formula & symmetry & system & functional & remark & result & expt. \\
\hline
alpha-Ga2O3 & R-3c & +0.75% shear strain between [0001] and [11-20] & hybrid DFT (HSE06) & - & calculated direct band gap 4.852 eV; energy relative to the unstrained structure 0.152 meV/atom; σ_shear 0.631 GPa & unstrained Ga2O3 (α (corundum), R-3c): smallest direct gap = 5.3 eV \\
MgCdGe & F-43m, No. 216 & +2.25% [111] uniaxial strain & DFT (r2SCAN) & - & V/N 22 Å³ per atom & - \\
CuInOTe & P4/nmm, No. 129 & - & DFT (r2SCAN) & - & density of electronic states g(E) within roughly 0.2 eV on either side of the Fermi level 0.332 states/eV per atom & - \\
MoAu8 & I4/mmm, No. 139 & - & DFT (r2SCAN) & - & total magnetic moment per atom 0.4 Bohr magnetons per atom & - \\
eta-AuSn4 & Ccce, No. 68 & +2.4% [100] uniaxial strain & MS-B86bl & - & calculated bandgap 0.0 eV & - \\
Ta7Mo & C2/m, No. 12 & - & PET-OMat-S (machine-learned potential) & without LO-TO splitting & maximum zone-center phonon frequency (no LO-TO splitting) 192 cm^-1 & - \\
Pb5SnZnSe7 & R3m & at 1.5 GPa & DFT (r2SCAN) & - & change in cell volume -3.679 % & - \\
Y2Pt2O5 & P4_2/m, No. 84 & - & HSE12s & - & calculated bandgap 3.6 eV & - \\
Sn4Zn4Se7Te & P3m1 & - & PET-OMat-S (machine-learned potential) & - & V/N 31 Å³ per atom & - \\
Ba2SrI6 & P-62m, No. 189 & +1.6% [11-20] uniaxial strain & PET-OMat-S (machine-learned potential) & - & V/N 42 Å³ per atom & - \\
ordered Ga0.5Al0.5P0.5Sb0.5 & P-4m2, No. 115 & - & DFT (PBEsol) & - & formation enthalpy -0.2 eV per atom & - \\
Mg2Pt2Ga3 & C2/m, No. 12 & - & PET-OMat-S (machine-learned potential) & - & bulk modulus B 89 GPa & - \\
Hf2TiPd4Bi4 & Pm & - & PET-OMAD-S (machine-learned potential) & - & formation enthalpy -0.4 eV per atom & - \\
wolframite-type nickel molybdate & P2/c, No. 13 & ↑↑↓ & PBEsol+U & - & total magnetic moment per atom 0.1 Bohr magnetons per atom & - \\
Rb2ZnCl2Br2 & I4/mmm, No. 139 & - & DFT-LDA & without LO-TO splitting & maximum zone-center phonon frequency (no LO-TO splitting) 236 cm^-1 & - \\
TiCrB4 & P6/mmm, No. 191 & - & DFT (PBEsol) & - & formation enthalpy -0.8 eV per atom & - \\